Simulation summary

1. tetragonal Ba2AgO4(001) surface [#139], 12.9-Å-thick slab: HSE06 hybrid DFT (remark: doubtful: it includes the strain energy of another functional's geometry) surface energy σ 0.44 J/m2
2. monoclinic LaSb2(010) surface [#14], 10.9-Å-thick slab: MACE-MPA-0 (machine-learned potential) surface energy σ 0.52 J/m2
3. α-Po(001) surface, 9.9-Å-thick slab: PET-MAD-S 1.6 (machine-learned potential) surface energy σ 0.11 J/m2
4. NiPS [Pca21], (100) surface, 10.9 Å film: GGA-PBEsol surface energy σ 0.59 J/m2